Task: estimate the r2SCAN+rVV10 result for Pa<sub>2</sub>O<sub>5</sub> (space group Ima2).
Answer: volume 12 Å³ per atom